## Nb3O10V (P1)
PBEsol results
nearest-neighbor distance averaged over Nb atoms: 1.746 Å

## NbO5V (Ama2)
PBEsol results
nearest-neighbor distance averaged over Nb atoms: 1.705 Å